Computed values

tetragonal intermetallic Y2CoAl (P4/mmm, #123), Al-site Ge (GeAl), 1 in 8 | MACE-MPA-0 (machine-learned potential) | ΔE_sub: -0.57 eV
Sc2SiS (Cmcm), As substituting for Si, 1 in 8 | GGA-PBEsol | ΔE_sub: -0.26 eV
monoclinic Pb3S2Se (C2/c, #15), Se-site I (ISe), 1 in 6 | SevenNet-l3i5 (machine-learned potential) | ΔE_sub: 0.18 eV
Mo3Pd2N (P4132), C substituting for N, 1 in 4 | r2SCAN meta-GGA | ΔE_sub: 0.96 eV